Calculated properties

Q: What does transition-state theory on rev-vdW-DF2//r²SCAN+rVV10 give for the reaction MoCl5 → MoCl4* + Cl* at a full inhibitor layer of (dimethylamino)trimethylsilane (bound by SiMe3(NMe2) + H* → SiC3H9* + C2H7N; 2.5 per nm²), less one molecule per cell, on disordered RuO₂ on Ru(0001) with an OH density of 3.8 nm⁻² (ruthenium native-oxide model) (1.57 nm² cell, gas at 10 Pa) (remark: not checked against measurements; its electronic state is in doubt; one patch of a glass that a learned potential made; the product can fall back, so it assumes a further step that takes 1 s; with estimated vibrations)?
A: The log10 of the net rate per site in s⁻¹, ignoring competing reactions (250 °C) is -3.2, the log10 of the net rate per site in s⁻¹, ignoring competing reactions (400 °C) is -5.6 and the log10 of the net rate per site in s⁻¹, ignoring competing reactions (550 °C) is -7.2.

Task: estimate the transition-state theory on r²SCAN+rVV10 result for the reaction TaCl5 → TaCl4* + Cl* at a full inhibitor layer of aniline (bound by aniline → C6H6N* + ½ H2; 2.6 per nm²), less one molecule per cell, on pristine Mo(110) (1.54 nm² cell, gas at 10 Pa) (remark: not checked against measurements; the product can fall back, so it assumes a further step that takes 1 s; with estimated vibrations).
Answer: log10 of the net rate per site in s⁻¹, ignoring competing reactions (250 °C) -4.1, log10 of the net rate per site in s⁻¹, ignoring competing reactions (400 °C) -3.2 and log10 of the net rate per site in s⁻¹, ignoring competing reactions (550 °C) -2.6

Task: estimate the transition-state theory on r²SCAN+rVV10 result for the reaction HfCp(NMe2)3 → C11H22HfN3* + H* (by C-H scission; HfCp(NMe2)3 = (cyclopentadienyl)tris(dimethylamido)hafnium) at a full inhibitor layer of trimethoxy(propyl)silane (bound by Si(nPr)(OMe)3 → SiC5H13O2* + CH2O* + ½ H2; 2.0 per nm²), less one molecule per cell, on pristine W(110) (1.48 nm² cell, gas at 10 Pa) (remark: not checked against measurements; assumes that the H is carried off; the reference layer relaxed to a lower form; with estimated vibrations).
Answer: log10 of the net rate per site in s⁻¹, ignoring competing reactions (150 °C) 4.1, log10 of the net rate per site in s⁻¹, ignoring competing reactions (250 °C) 4.1 and log10 of the net rate per site in s⁻¹, ignoring competing reactions (350 °C) 3.8

Task: estimate the transition-state theory on ωB97M-V//r²SCAN+rVV10 result for the reaction O-H* + HfCp(NMe2)3 → O-Hf(C5H5)(NMe2)2* + HNMe2 (HfCp(NMe2)3 = (cyclopentadienyl)tris(dimethylamido)hafnium) at a full inhibitor layer of 2,2,6,6-tetramethyl-3,5-heptanedione (enol) (bound by Hthd + OH* → C11H19O2* + H2O; 1.7 per nm²), less one molecule per cell, on a-HfO₂ with a surface OH coverage of 6.7 per nm² (1.19 nm² cell, gas at 10 Pa) (remark: not checked against measurements; one patch of a glass that a learned potential made; with estimated vibrations).
Answer: log10 of the net rate per site in s⁻¹, ignoring competing reactions (150 °C) 4.1, log10 of the net rate per site in s⁻¹, ignoring competing reactions (250 °C) 4.1 and log10 of the net rate per site in s⁻¹, ignoring competing reactions (350 °C) 3.8

Task: estimate the transition-state theory on r²SCAN+rVV10 result for the reaction HfCp(NMe2)3 → C11H22HfN3* + H* (by C-H scission; HfCp(NMe2)3 = (cyclopentadienyl)tris(dimethylamido)hafnium) at a full inhibitor layer of isopropanol (bound by iPrOH → C3H7O* + ½ H2; 3.8 per nm²), less one molecule per cell, on bare Ru(0001) (1.57 nm² cell, gas at 10 Pa) (remark: not checked against measurements; an unconfirmed saddle; assumes that the H is carried off; the inhibitors move aside, over an unknown barrier; with estimated vibrations).
Answer: log10 of the net rate per site in s⁻¹, ignoring competing reactions (150 °C) 4.1, log10 of the net rate per site in s⁻¹, ignoring competing reactions (250 °C) 2.6 and log10 of the net rate per site in s⁻¹, ignoring competing reactions (350 °C) 1.1

Task: estimate the transition-state theory on HSE06-D3(BJ)//r²SCAN+rVV10 result for the reaction O-H* + HfCp2Me2 → O-Hf(C5H5)2Me* + CH4 (HfCp2Me2 = bis(cyclopentadienyl)dimethylhafnium) at a full inhibitor layer of acetic acid (bound by AcOH + OH* → C2H3O2* + H2O; 3.4 per nm²), less one molecule per cell, on a-SiO₂ with a surface OH coverage of 4.1 per nm² (1.45 nm² cell, gas at 10 Pa) (remark: not checked against measurements; one patch of a glass that a learned potential made; the slab has a lower form; with estimated vibrations).
Answer: log10 of the net rate per site in s⁻¹, ignoring competing reactions (150 °C) -0.9, log10 of the net rate per site in s⁻¹, ignoring competing reactions (250 °C) -1.1 and log10 of the net rate per site in s⁻¹, ignoring competing reactions (350 °C) -1.2

Task: estimate the transition-state theory on HSE06-D3(BJ)//r²SCAN+rVV10 result for the reaction Hf(NEtMe)4 → Hf(NEtMe)3* + NEtMe* (with further changes of bonds; Hf(NEtMe)4 = tetrakis(ethylmethylamido)hafnium) on hydroxylated monoclinic ZrO₂ (1̄11) surface with a bridging OH density of 4.5 nm⁻² (1.33 nm² cell, gas at 10 Pa) (remark: r2SCAN+rVV10 missed its lab check on sticking probabilities; a higher saddle may lie on the way; an upper limit; includes a rearrangement of the surface; no saddle was found; other bonds change too).
Answer: log10 of the net rate per site in s⁻¹, ignoring competing reactions (150 °C) 4.1, log10 of the net rate per site in s⁻¹, ignoring competing reactions (250 °C) 4.1, log10 of the net rate per site in s⁻¹, ignoring competing reactions (350 °C) 4.0 and log10 of the net rate per site in s⁻¹, ignoring competing reactions (450 °C) 4.0

Q: What does transition-state theory on optB88-vdW//r²SCAN+rVV10 give for the reaction MoCl5 → MoCl4* + Cl* at a full inhibitor layer of ethanethiol (bound by EtSH + OH* → C2H5S* + H2O; 4.5 per nm²) on a-Al₂O₃ with a surface OH coverage of 7.2 per nm² (1.11 nm² cell, gas at 10 Pa) (remark: not checked against measurements; a surface atom is drawn up, over an unknown barrier; from a constrained structure, not a true saddle; one patch of a glass that a learned potential made; the product can fall back, so it assumes a further step that takes 1 s; the slab has a lower form; with estimated vibrations)?
A: The log10 of the net rate per site in s⁻¹, ignoring competing reactions (250 °C) is -12.6, the log10 of the net rate per site in s⁻¹, ignoring competing reactions (400 °C) is -11.6 and the log10 of the net rate per site in s⁻¹, ignoring competing reactions (550 °C) is -12.0.

Task: estimate the transition-state theory on HSE06-D3(BJ)//r²SCAN+rVV10 result for the reaction Si-H* + aniline → Si-NHPh* + H2 on Si0.5Ge0.5(100)-(2×1), with one H on each dimer atom (1.22 nm² cell, gas at 10 Pa) (remark: r2SCAN+rVV10 missed its lab check on sticking probabilities; one random arrangement of the alloy).
Answer: log10 of the net rate per site in s⁻¹, ignoring competing reactions (150 °C) -13.3, log10 of the net rate per site in s⁻¹, ignoring competing reactions (250 °C) -10.8, log10 of the net rate per site in s⁻¹, ignoring competing reactions (350 °C) -9.1 and log10 of the net rate per site in s⁻¹, ignoring competing reactions (450 °C) -7.9

Task: estimate the transition-state theory on rev-vdW-DF2//r²SCAN+rVV10 result for the reaction N-H* + Hf(NMe2)4 → N-Hf(NMe2)3* + HNMe2 (Hf(NMe2)4 = tetrakis(dimethylamido)hafnium) at a full inhibitor layer of (dimethylamino)trimethylsilane (bound by SiMe3(NMe2) + H* → SiC3H9* + C2H7N; 2.0 per nm²) on β-Si3N4(0001) with 6.0 OH and 6.0 NH per nm² (1.50 nm² cell, gas at 10 Pa) (remark: not checked against measurements; from a constrained structure, not a true saddle; the final products' energy is unknown; the slab has a lower form; with estimated vibrations).
Answer: log10 of the net rate per site in s⁻¹, ignoring competing reactions (150 °C) -70.5, log10 of the net rate per site in s⁻¹, ignoring competing reactions (250 °C) -57.6 and log10 of the net rate per site in s⁻¹, ignoring competing reactions (350 °C) -48.8

Q: What does transition-state theory on optB88-vdW//r²SCAN+rVV10 give for the reaction [C6H6N]* + HfCl4 → Cl* + [C6H6N]HfCl3 at a full inhibitor layer of aniline (bound by aniline → C6H6N* + ½ H2; 4.5 per nm²) on bare TiN(100) (1.78 nm² cell, gas at 10 Pa) (remark: not checked against measurements; from a constrained structure, not a true saddle; in the adsorbed product the ligand only bridges to the surface; other bonds change too; the constraint may raise the top; with estimated vibrations)?
A: The log10 of the net rate per site in s⁻¹, ignoring competing reactions (150 °C) is -16.5, the log10 of the net rate per site in s⁻¹, ignoring competing reactions (250 °C) is -13.6 and the log10 of the net rate per site in s⁻¹, ignoring competing reactions (350 °C) is -11.5.

Task: estimate the transition-state theory on r²SCAN+rVV10 result for the reaction HfCl4 → HfCl3* + Cl* at a full inhibitor layer of acetylacetone (enol) (bound by Hacac → C5H7O2* + ½ H2; 2.7 per nm²) on pristine Cu(111) (1.48 nm² cell, gas at 10 Pa) (remark: not checked against measurements; the inhibitors move aside, over an unknown barrier; with estimated vibrations).
Answer: log10 of the net rate per site in s⁻¹, ignoring competing reactions (150 °C) 4.2, log10 of the net rate per site in s⁻¹, ignoring competing reactions (250 °C) 4.1 and log10 of the net rate per site in s⁻¹, ignoring competing reactions (350 °C) 4.1

Task: estimate the transition-state theory on r²SCAN+rVV10 result for the reaction [C2H5O]* + Hf(NMe2)4 → NMe2* + [C2H5O]Hf(NMe2)3 (Hf(NMe2)4 = tetrakis(dimethylamido)hafnium) at a full inhibitor layer of ethanol (bound by EtOH → C2H5O* + ½ H2; 5.4 per nm²) on pristine Co(0001) (1.47 nm² cell, gas at 10 Pa) (remark: not checked against measurements; an unconfirmed saddle; the separated products may be too high; with estimated vibrations).
Answer: log10 of the net rate per site in s⁻¹, ignoring competing reactions (150 °C) -22.6, log10 of the net rate per site in s⁻¹, ignoring competing reactions (250 °C) -19.3 and log10 of the net rate per site in s⁻¹, ignoring competing reactions (350 °C) -17.0

Q: What does transition-state theory on rev-vdW-DF2//r²SCAN+rVV10 give for the reaction Mo(CO)5* + H2 → Mo(CO)4(H2)* + CO on amorphous TiO2 with 4.1 OH per nm², carrying the product of Mo(CO)6 → Mo(CO)5* + CO (1.46 nm² cell, gas at 10 Pa) (remark: not checked against measurements; one patch of a glass that a learned potential made; the ligand could probably leave far faster unaided)?
A: The log10 of the net rate per site in s⁻¹, ignoring competing reactions (150 °C) is -7.6, the log10 of the net rate per site in s⁻¹, ignoring competing reactions (250 °C) is -4.9, the log10 of the net rate per site in s⁻¹, ignoring competing reactions (350 °C) is -3.0 and the log10 of the net rate per site in s⁻¹, ignoring competing reactions (450 °C) is -1.7.

Q: What does transition-state theory on r²SCAN+rVV10 give for the reaction [C2H5O]* + Ru(EtCp)2 → EtCp* + [C2H5O]Ru(EtCp) (Ru(EtCp)2 = bis(ethylcyclopentadienyl)ruthenium) at a full inhibitor layer of ethanol (bound by EtOH + OH* → C2H5O* + H2O; 5.6 per nm²) on Cu₂O(100) model of the Cu native oxide, with 5.6 bridging OH sites per nm² (1.43 nm² cell, gas at 10 Pa) (remark: not checked against measurements; from a constrained structure, not a true saddle; the final products' energy is unknown; with estimated vibrations)?
A: The log10 of the net rate per site in s⁻¹, ignoring competing reactions (150 °C) is -60.4, the log10 of the net rate per site in s⁻¹, ignoring competing reactions (250 °C) is -49.0 and the log10 of the net rate per site in s⁻¹, ignoring competing reactions (350 °C) is -41.1.

Task: estimate the transition-state theory on rev-vdW-DF2//r²SCAN+rVV10 result for the reaction MoO2Cl2 → MoOCl2* + O* on clean CoSi₂(111) whose top three atomic planes are Si, Co and Si, in that order (1.10 nm² cell, gas at 10 Pa) (remark: this method missed its lab check on sticking probabilities; a higher saddle may lie on the way; other bonds change too; the adsorbed molecule has a nearly broken bond; the product can fall back, so it assumes a further step that takes 1 s; with estimated vibrations).
Answer: log10 of the net rate per site in s⁻¹, ignoring competing reactions (150 °C) -6.6, log10 of the net rate per site in s⁻¹, ignoring competing reactions (250 °C) -5.4, log10 of the net rate per site in s⁻¹, ignoring competing reactions (350 °C) -4.6 and log10 of the net rate per site in s⁻¹, ignoring competing reactions (450 °C) -4.0

Task: estimate the transition-state theory on optB88-vdW//r²SCAN+rVV10 result for the reaction O-[C3H9Si]* + MoO2Cl2 → O-MoO2Cl* + [C3H9Si]Cl at a full inhibitor layer of (dimethylamino)trimethylsilane (bound by SiMe3(NMe2) + H* → SiC3H9* + C2H7N; 3.4 per nm²) on a-InGaZnO₄ with a surface OH coverage of 6.9 per nm² (1.16 nm² cell, gas at 10 Pa) (remark: not checked against measurements; one patch of a glass that a learned potential made; the slab has a lower form; with estimated vibrations).
Answer: log10 of the net rate per site in s⁻¹, ignoring competing reactions (250 °C) -19.3, log10 of the net rate per site in s⁻¹, ignoring competing reactions (400 °C) -15.5 and log10 of the net rate per site in s⁻¹, ignoring competing reactions (550 °C) -13.1

Task: estimate the transition-state theory on optB88-vdW//r²SCAN+rVV10 result for the reaction [C2H3O2]* + Ru(tmm)(CO)3 → [C2H3O2]Ru(tmm)(CO)2* + CO (Ru(tmm)(CO)3 = tricarbonyl(trimethylenemethane)ruthenium) at a full inhibitor layer of acetic acid (bound by AcOH + OH* → C2H3O2* + H2O; 5.7 per nm²) on wurtzite CoO(0001) with 5.7 bridging OH per nm² (a model of cobalt's native oxide) (1.40 nm² cell, gas at 10 Pa) (remark: not checked against measurements; an unconfirmed saddle; this method nearly closes the oxide's gap; with estimated vibrations).
Answer: log10 of the net rate per site in s⁻¹, ignoring competing reactions (150 °C) -19.2, log10 of the net rate per site in s⁻¹, ignoring competing reactions (250 °C) -15.6 and log10 of the net rate per site in s⁻¹, ignoring competing reactions (350 °C) -13.2